DFT results

| compound | symmetry | theory | bulk elastic modulus [GPa] |
|---|---|---|---|
| lithium manganate(V) (Li<sub>3</sub>MnO<sub>4</sub>) | Pmn2<sub>1</sub> | r2SCAN meta-GGA | 71 |